DFT results

When an O atom (of a hydroxyl; neighbours Ga at 1.89 Å (which has 4 O), Ga at 1.92 Å (4 O); H at 1.003 Å; 1.0 Å from the defect) at interstitial H (charge -1; as a hydroxyl; nearest metals Ga at 2.3 Å, In at 2.4 Å, Ga at 2.4 Å, Ga at 2.6 Å and In at 3.0 Å) in amorphous InGaZnO4 is calculated with HSE06 ΔSCF on r²SCAN geometries (remark: a learned potential made the glass; metals trap two of the electrons, and in HSE06 such forms are almost never as stable as charge +1; includes a lasting rearrangement of the glass; without the cell's charged background, about 0.2 eV higher per unit of positive charge), the ΔE_B(O 1s) with respect to the pristine-film O average is 1.64 eV.

When an O atom (neighbours Zn at 1.84 Å (which has 4 O), Zn at 1.84 Å (4 O), In at 2.11 Å (4 O); H at 2.26 Å; 2.26 Å from the defect) at an O vacancy holding one H (charge -1; as H on metal; the missing O was bonded to 1 In and 3 Zn; nearest metals In at 1.4 Å, Zn at 1.8 Å, Zn at 2.1 Å, Zn at 2.7 Å and Zn at 3.3 Å) in amorphous In-Zn-O with In:Zn = 1:3 is calculated with HSE06 ΔSCF on r²SCAN geometries (remark: not checked against measurements; a learned potential made the glass; it may ionize in a larger cell; metals trap two of the electrons, and in HSE06 such forms are almost never as stable as charge +1; without the cell's charged background, about 0.2 eV higher per unit of positive charge), the ΔE_B(O 1s) with respect to the pristine-film O average is -1.26 eV.

We ran PBEsol ΔSCF on HSE06 geometries on an O atom (bonded to 2 Ga at 1.93 to 2.00 Å, 1 Zn at 1.97 Å and 1 In at 2.36 Å; 2.4 Å from the defect's centre; 4.7 Å into the amorphous InGa3Zn2O8 from the interface) at an O vacancy (charge 0; 4.1 Å into the amorphous InGa3Zn2O8 from the interface) in a stack of a-HfO2/a-InGa3Zn2O8 stack (remark: atoms' shifts narrowly missed their lab check; one small model of the interface; includes a wider rearrangement of the stack) and found that its O 1s CLS vs. the same atom with the defect absent is 0.14 eV, its O 1s chemical shift due to initial-state effects, relative to the same atom in the defect-free system is 0.36 eV and its final-state contribution to the O 1s core-level shift relative to the same atom without the defect is -0.22 eV.

When an O atom (of a hydroxyl; neighbours Ga at 1.87 Å (which has 4 O), In at 2.13 Å (5 O); H at 1.001 Å; 1.0 Å from the defect) at interstitial H (charge +1; as a hydroxyl; nearest metals In at 2.5 Å, Ga at 2.5 Å, In at 2.6 Å, Ga at 3.0 Å and Ga at 3.0 Å) in amorphous In-Ga-Zn-O (In:Ga:Zn = 1:2:1) is calculated with HSE06 ΔSCF on r²SCAN geometries (remark: a learned potential made the glass; includes a lasting rearrangement of the glass; without the cell's charged background, about 0.2 eV higher per unit of positive charge), the ΔE_B(O 1s) with respect to the pristine-film O average is 1.29 eV.

When a P-for-Si substitution complexed with the H interstitial in low quartz (silica) (charge 0, atom: O with 1 P at 1.63 Å and 1 Si at 1.64 Å, 1.6 Å from the defect) is calculated with HSE06 ΔSCF on r²SCAN geometries (remark: such values missed their lab check), the O 1s XPS chemical shift relative to the defect-free host is 0.01 eV.

We ran HSE06 ΔSCF on r²SCAN geometries on a Zr-for-Ge substitution in rutile germania (space group #136) (charge 0, atom: O with 2 Ge at 1.86 to 1.87 Å and 1 Zr at 2.04 Å, 2.0 Å from the defect) (remark: such values missed their lab check) and found that its O 1s XPS chemical shift relative to the defect-free host is -0.34 eV.

We ran PBEsol ΔSCF on r²SCAN+rVV10 geometries on an O atom (bonded to N, and to Ru of the surface) of intact adsorbed Co(CO)3(NO) on bare RuAl(110) (coverage 1.00 per nm²) (remark: not checked against measurements; at best metastable, as a reacted form is lower) and found that its O 1s binding energy plus the adsorbate-free surface's work function minus the 1s binding energy of O bonded to N in gaseous Co(CO)3(NO) is -4.51 eV.

When an O atom (bonded to 3 Al at 1.76 to 1.87 Å; 2.7 Å from the defect's centre; 3.7 Å into the amorphous Al2O3 from the electrode's outer plane) at an O vacancy (1.2 Å outside the electrode's outer plane) in a stack of amorphous Al2O3 sandwiched between Mo(110) electrodes with 6.2 additional O atoms/nm² is calculated with PBEsol ΔSCF on r²SCAN geometries (remark: atoms' shifts narrowly missed their lab check; one small model of the interface; the stack has a lower, rebuilt form), the O 1s CLS vs. the same atom with the defect absent is 0.03 eV, the O 1s chemical shift due to initial-state effects, relative to the same atom in the defect-free system is 0.19 eV and the final-state contribution to the O 1s core-level shift relative to the same atom without the defect is -0.16 eV.

When an O atom (in C5H7O2; bonded to C, and to In of the surface; one of 2 alike) of reacted acetylacetone (enol) (split into C5H7O2 (on In) and H (on O)) on adsorbate-free In2O3(111) in the bixbyite structure (adsorbed at an areal density of 0.56/nm²) is calculated with r²SCAN ΔSCF on r²SCAN+rVV10 geometries (remark: not checked against measurements; other products may be lower), the O 1s BE shift (ref. C-bonded O in Hacac gas) is -0.46 eV, the initial-state part of the O 1s shift (relative to O bonded to C in gaseous Hacac) is 0.96 eV and the final-state (screening) part of the O 1s shift (relative to O bonded to C in gaseous Hacac) is -1.42 eV.

We ran r²SCAN ΔSCF on HSE06 geometries on an O atom (bonded to 3 Al at 1.82 to 1.96 Å; 4.5 Å from the defect's centre; 5.3 Å into the amorphous Al2O3 from the interface) at an O vacancy (charge 0; 5.1 Å into the amorphous Al2O3 from the interface) in a stack of a-Al2O3/a-InGaZn4O7 stack (remark: atoms' shifts narrowly missed their lab check; one small model of the interface) and found that its O 1s CLS vs. the same atom with the defect absent is -0.03 eV.

When an O atom (bonded to 2 Si at 1.59 to 1.77 Å with an angle of 157°; 3.6 Å from the defect's centre; 1.9 Å into the amorphous SiO2 from the interface) at an O dangling bond (backed by one Si) (charge -1; 2.6 Å into the amorphous SiO2 from the interface) in a stack of model 2 of the SiO2/Si(001) interface is calculated with PBEsol ΔSCF on HSE06 geometries (remark: atoms' shifts narrowly missed their lab check; one small model of the interface), the oxygen 1s binding energy minus its average over the interior of the amorphous SiO2 lacking the defect is -2.18 eV, the O 1s initial-state shift with respect to the average binding energy in the interior of the amorphous SiO2 without the defect is -1.60 eV and the final-state relaxation component of the oxygen 1s photoemission shift from the average line inside the amorphous SiO2 before the defect is introduced is -0.58 eV.

We ran r²SCAN ΔSCF on HSE06+D3(BJ) geometries on an O atom (bonded to 2 Hf at 1.92 to 1.97 Å with an angle of 136°; 6.6 Å into the amorphous HfO2 from the interface) in a stack of HfO2 (amorphous) on WS2 (monolayer) (remark: atoms' shifts narrowly missed their lab check; one small model of the interface) and found that its O 1s binding energy shift relative to the average inside the amorphous HfO2 is -0.49 eV.